Simulation summary

DFT (PBEsol) gives PdAl2 [Fm-3m] a lowest optical-branch frequency at the BZ center (negative for an imaginary mode) of 242.6 cm⁻¹.
HSE06 hybrid DFT gives As4 Ga2 Si1 Zn1 [I-42m, no. 121] a lowest optical-branch frequency at the BZ center (negative for an imaginary mode) of 81.24 cm⁻¹.
DFT-LDA predicts that Al1 In1 Se1 Te3 Zn1 [P1, no. 1] has a V/N of 29 Å³ per atom.
DFT-LDA gives F2 Gd1 O2 Y1 [C2/m, no. 12] a highest spin moment of any atom of 6.885 Bohr magnetons.
r2SCAN meta-GGA predicts that LiPd2Au9 [P-3m1] has an a of 5.706 Å, a lattice parameter c of 7.112 Å, a crystal density of 16.50 g/cm³ and a mean nearest-neighbour (NN) spacing of 2.848 Å.
DFT-LDA predicts that CsRbCd2As2 [P4mm] (remark: doubtful: it includes the strain energy of another functional's geometry) has a ΔE_f of -0.4 eV per atom.
r2SCAN meta-GGA gives Ge1 O6 Y2 Zn1 [R-3, no. 148] (remark: doubtful) a hole effective mass (harmonic mean over directions) of 1.608 m0.
r2SCAN meta-GGA gives Ni1 Sc2 Zn3 [R-3m, no. 166] a mean density of states in a window of roughly ±0.2 eV centred on E_F of 0.621 states/eV per atom, an orientationally averaged unscreened plasma frequency of 4.698 eV, an unscreened plasma energy in the basal plane of 4.782 eV, an unscreened plasma frequency along c of 4.526 eV, a ρ × λ (directional average) of 10.83 10⁻¹⁶ Ω m² and an in-plane ρ_0 × λ (⊥ c) of 10.54 10⁻¹⁶ Ω m².
rev-vdW-DF2 gives Ag1 Ba1 Na1 S2 Sn1 Te2 [C2, no. 5] a V/N of 30 Å³ per atom.
r2SCAN meta-GGA gives Cd1 Sn1 Te4 Zn2 [I-4, no. 82] an a of 6.583 Å, a lattice parameter c of 12.58 Å, a crystal density of 5.316 g/cm³ and a mean nearest-neighbour (NN) spacing of 2.735 Å.
r2SCAN meta-GGA gives Ga4 P1 Sb3 [Cm, no. 8] (under biaxial strain of -0.8% in the (001) plane) a mean density of states in a window of roughly ±0.2 eV centred on E_F of 0.016 states/eV per atom, an energy difference ΔE with respect to the unstrained lattice of 1.231 meV atom⁻¹ and a mean in-plane stress (negative in compression) of -0.948 GPa.
TASK gives MgZnTh2N4 [Pmm2] a calculated energy gap of 1.5 eV.
HSE03 predicts that Ti2N [P-3m1] (remark: without LO-TO splitting) has a maximum zone-center phonon frequency (no LO-TO splitting) of 584 cm⁻¹.
MACE-MPA-0 (machine-learned potential) gives Be1 Nb3 Ta2 [R-3m, no. 166] a ΔE_f of 0.1 eV per atom.
MACE-MPA-0 (machine-learned potential) predicts that Cl1 Cs4 I4 K1 [Immm, no. 71] has a V/N of 53 Å³ per atom.
DFT (PBEsol) predicts that TiNbO4 [I-4m2] (remark: doubtful: it relaxed to a cell whose proportions differ from the given one's by over 8%) has a mean density of states in a window of roughly ±0.4 eV centred on E_F of 0.645 states/eV per atom, a spin polarisation of the electronic states near the Fermi level of 32.07 % and a highest spin moment of any atom of 0.325 Bohr magnetons.
PET-OMat-S (machine-learned potential) gives Au1 Bi1 Mg1 [R-3m, no. 166] a lowest optical-branch frequency at the BZ center (negative for an imaginary mode) of 33.00 cm⁻¹.
PET-OMAD-S (machine-learned potential) gives C1 Mg1 Zr2 [R-3m, no. 166] a ΔE_f of -0.5 eV per atom.
DFT (PBEsol) predicts that Mo2 Nb1 [Cmmm, no. 65] has a mean density of states in a window of roughly ±0.2 eV centred on E_F of 0.522 states/eV per atom, an isotropic shear modulus μ (Hill approximation) of 105.7 GPa, a VRH Young's modulus of 277.6 GPa, an orientationally averaged unscreened plasma frequency of 7.836 eV, a ρ × λ (directional average) of 7.063 10⁻¹⁶ Ω m² and a ν_H of 0.313.
HSE06+BSE gives F6 Sr1 Ti1 [R-3m, no. 166] (under biaxial strain of -2.25% in the (0001) plane, other dimensions fixed) an E_b (lowest direct exciton) of 2.758 eV, a lowest dipole-allowed exciton energy of 4.607 eV and a refractive index at 589 nm including excitonic effects of 1.680.
DFT (PBEsol) gives Au2 Cd1 S1 Se2 Si1 Te1 [Cm, no. 8] an isotropic aggregate V_S of 1.399 km/s and a θ_D from the mean sound velocity of 160.8 K.
DFT (PBEsol) predicts that Zr5ScC3 [Cm] has a mean density of states in a window of roughly ±0.4 eV centred on E_F of 0.571 states/eV per atom, an isotropic shear modulus μ (Hill approximation) of 72.98 GPa, a VRH Young's modulus of 182.2 GPa, a Γ-point frequency of the computational cell's topmost phonon branch of 585.2 cm⁻¹, a ΔE_mix vs. R-3m Sc2C and R-3m Zr2C of -7.222 meV atom⁻¹ and a ν_H of 0.248.
r2SCAN+rVV10 gives RuRh2Pt [I-4m2] (+1.5% uniaxial strain along [001], other dimensions held) a mean density of states in a window of roughly ±0.2 eV centred on E_F of 1.179 states/eV per atom, a mean magnitude of the group velocity on the Fermi surface of 4.581 10⁵ m/s, an energy difference ΔE with respect to the unstrained lattice of 4.303 meV atom⁻¹ and a uniaxial stress σ (positive in tension) of 6.746 GPa.
mBEEF gives Cd4 Hg1 Se2 Te3 [R3m, no. 160] an electron effective mass of 0.05 m0.
HSE06 hybrid DFT predicts that WMoSi4C6 [P3m1] has a ΔE_f of 0.1 eV per atom.
DFT (PBEsol) predicts that Au2 F8 Li1 Na1 [C2/m, no. 12] (remark: doubtful: the cell and its end members may not have kept one structure) has a ΔE_mix vs. C2/m LiAuF4 and C2/m NaAuF4 of 5.288 meV atom⁻¹.
DFT (PBEsol) predicts that Be1 Hg2 Se5 Zn2 [I-4m2, no. 119] has a hole effective mass (harmonic mean over directions) of 0.110 m0, an isotropic shear modulus μ (Hill approximation) of 23.67 GPa, a VRH Young's modulus of 62.92 GPa, an elastic stiffness constant C11 of 96.50 GPa and an elastic stiffness constant C12 of 32.74 GPa.
DFT (PBEsol) gives ReB2-type RuB2 [P63/mmc] a mean density of states in a window of roughly ±0.2 eV centred on E_F of 0.352 states/eV per atom, an orientationally averaged unscreened plasma frequency of 3.582 eV, an unscreened plasma energy in the basal plane of 2.084 eV, an unscreened plasma frequency along c of 5.460 eV, a ρ × λ (directional average) of 15.29 10⁻¹⁶ Ω m² and an in-plane ρ_0 × λ (⊥ c) of 31.14 10⁻¹⁶ Ω m².
HSE06 hybrid DFT predicts that As1 Ba1 O3 [Fm-3m, no. 225] has a V/N of 13 Å³ per atom.
HSE06 hybrid DFT gives Cd2 Te3 Zn1 [P3m1, no. 156] (under biaxial strain of -0.5% in the (0001) plane) a V/N of 33 Å³ per atom.
LDA (VWN) predicts that PtPd2 [Cmcm] (-4.5% uniaxial strain along [001]) has a mean density of states in a window of roughly ±0.2 eV centred on E_F of 1.843 states/eV per atom.
r2SCAN meta-GGA predicts that As1 Ga3 N4 [R3m, no. 160] has a lowest optical-branch frequency at the BZ center (negative for an imaginary mode) of -60.70 cm⁻¹.